First-principles data

Crystal  System  Theory  Remark  Result
Al-substituted wurtzite Ga0.75Sc0.25N (50% cation-site substitution)  stress-free, one quasi-random Al24Sc12Ga12N48 cell, lowest unconstrained path found for polarization reversal in 48 formula units  PBEsol  not checked against measurements  activation barrier for ferroelectric switching 76.2 meV per formula unit
the gas-phase dissociative ionization e⁻ + BH2(vinyl) → BH(vinyl) + H⁺ + 2 e⁻  -  PBE0-D3(BJ)//ωB97X-D3(BJ)  not checked against measurements  thermochemical threshold at 0 K 17.79 eV
gas-phase dissociation Mg(EtCp)2 → Mg(EtCp) + EtCp  -  B2GP-PLYP-D3(BJ)//ωB97X-D3(BJ)  not checked against measurements  bond dissociation energy at 0 K 3.45 eV
AlH3(N(CH3)3) adsorbed on Al-terminated RuAl(100) precovered with 2.5 acac per nm²  1.61 nm² cell, acac: acetylacetonate  optB88-vdW//rev-vdW-DF2  the same calculation in rev-vdW-DF2 missed its lab check on clean surfaces; the clean surface's cell may differ in width  ΔE_ads relative to the clean surface (positive = weaker adsorption) 0.20 eV